DFT results

## amorphous In-Ga oxide (In:Ga = 1:5), H on metal at an O vacancy holding one H (charge +1)
LAK on r²SCAN geometries results
remark: such values missed their lab check, which had only other elements; a learned potential made the glass; some sites aren't minima in HSE06; some sites include a lasting rearrangement of the glass
size of the quadrupole coupling C_Q of ²H (mean over 24 sites): 0.078 MHz
size of the quadrupole coupling C_Q of ²H (lowest of 24 sites): 0.043 MHz
size of the quadrupole coupling C_Q of ²H (highest of 24 sites): 0.103 MHz
scatter (1σ) of the size of the quadrupole coupling C_Q of ²H (over 24 sites): 0.013 MHz
size of the quadrupole coupling C_Q of ²H (mean over the 5 sites where it's bonded to 1 Ga): 0.078 MHz
size of the quadrupole coupling C_Q of ²H (mean over the 13 sites where it's bonded to 2 Ga): 0.079 MHz

## the reaction SiH2Br2* → SiH2Br* + Br* on Mo(111)
harmonic transition-state theory on optB88-vdW//rev-vdW-DF2 results
remark: the same calculation in rev-vdW-DF2 missed its lab check on barriers; it probably has a faster way to split; the saddle is mainly another motion than the bond's breaking; further bonds break past the saddle
log10 of the forward rate constant in s⁻¹ (200 °C): 12.5
log10 of the forward rate constant in s⁻¹ (300 °C): 12.5
log10 of the forward rate constant in s⁻¹ (400 °C): 12.6
log10 of the backward rate constant in s⁻¹ (300 °C, per site at unit coverages): -12.4
log10 of the reaction probability per collision from the gas (300 °C): 0.0